Simulation summary

Calculations on a surface In atom (bonded to 4 O, and to Cl of the adsorbate; 1.1 Å below the adsorbate-free surface's top heavy atom) beside intact adsorbed AlCl3 on clean a-InGaZnO4 slab (coverage 0.86 per nm²) with HSE06 ΔSCF on r2SCAN+rVV10 geometries (remark: its lab check passed, but had no case like this; one small patch, and a learned potential made the glass) yield a binding energy offset of the indium 3d5/2 photoemission peak from the substrate's own peak of 0.11 eV.